## TiMo (Cmmm), (100) surface, 9.5 Å film
r2SCAN results
DOS within ~0.2 eV of E_F: 1.282 states/eV per atom

## trigonal Tl9Sb2AsS9 (P3m1)
MACE-MPA-0 (machine-learned potential) results
bulk modulus K: 12 GPa

## monoclinic Ti6GaAl5 (0 0 1) (C2/m), slab thickness = 5.9 Å
r2SCAN+SOC results
DOS within ~0.2 eV of E_F: 1.137 states/eV per atom

## monoclinic FePS3 (C2/m), 2D slab, 2L
rev-vdW-DF2 results
mean nearest-neighbor separation: 2.130 Å
thickness excluding van der Waals radii: 9.432 Å
mean interlayer distance: 6.302 Å